Calculated properties

Task: estimate the r²SCAN result for CoNiO2 [R-3m].
Answer: Fermi velocity averaged over the Fermi surface 4.035 10⁵ m/s

Q: What does r²SCAN give for hexagonal close-packed Ni (P = 4.5 GPa) (remark: doubtful)?
A: The Fermi velocity averaged over the Fermi surface is 2.518 10⁵ m/s.

Q: What does GGA-PBEsol give for fcc Ru (remark: doubtful)?
A: The Fermi velocity averaged over the Fermi surface is 6.936 10⁵ m/s.

Q: What does MS2 give for simple cubic Ge [Pm-3m] (remark: doubtful)?
A: The Fermi velocity averaged over the Fermi surface is 14.55 10⁵ m/s.

Task: estimate the PBE+D3(BJ) result for PdTeSe [P3m1] (-1.5% equibiaxial strain in (0001)) (remark: doubtful).
Answer: Fermi velocity averaged over the Fermi surface 5.997 10⁵ m/s

Q: What does revPBE give for PbCdSTe [Pmm2]?
A: The Fermi velocity averaged over the Fermi surface is 5.821 10⁵ m/s.

Task: estimate the PBE+rVV10L result for TaN [P63/mmc] (on the lattice of ZrN) (remark: doubtful).
Answer: Fermi velocity averaged over the Fermi surface 4.921 10⁵ m/s

Q: What does GGA-PBE give for FeNi3 [Fm-3m]?
A: The Fermi velocity averaged over the Fermi surface is 2.482 10⁵ m/s, the maximum site-projected spin moment is 2.847 Bohr magnetons and the E − E(Pmmn) is 95.11 meV per atom.
In experiments on FeNi3 (Cu3Au type (L1_2), Pm-3m), the ordered moment is 2.97 μB (for Fe, 298 K, neutron diffraction and magnetization).

Task: estimate the LDA result for alpha-Ta2C (-2.4% equibiaxial strain in (0001)) (remark: doubtful).
Answer: Fermi velocity averaged over the Fermi surface 3.474 10⁵ m/s

Task: estimate the r²SCAN result for Cu3Au-type Au3Li.
Answer: Fermi velocity averaged over the Fermi surface 8.751 10⁵ m/s

Q: What does LDA give for GaBAsBi [R3m] (remark: doubtful)?
A: The Fermi velocity averaged over the Fermi surface is 9.310 10⁵ m/s.

Q: What does GGA-PBE give for SnInAg2 [P-6m2] (+0.75% uniaxial deformation along [0001]) (remark: doubtful)?
A: The Fermi velocity averaged over the Fermi surface is 9.337 10⁵ m/s.

Q: What does SCAN give for AuZn3 [R-3m] (remark: doubtful)?
A: The Fermi velocity averaged over the Fermi surface is 11.30 10⁵ m/s.

Q: What does GGA-PBEsol give for AgAu [P-6m2] (remark: doubtful)?
A: The Fermi velocity averaged over the Fermi surface is 12.47 10⁵ m/s.

Task: estimate the GGA-PBE result for fcc Ca [Fm-3m] (remark: doubtful).
Answer: Fermi velocity averaged over the Fermi surface 3.508 10⁵ m/s

Task: estimate the GGA-PBE result for Mg2PdZn [P4/mmm] (-3% uniaxial strain along [110], other dimensions held) (remark: doubtful).
Answer: Fermi velocity averaged over the Fermi surface 9.831 10⁵ m/s and strain energy 7.499 meV per atom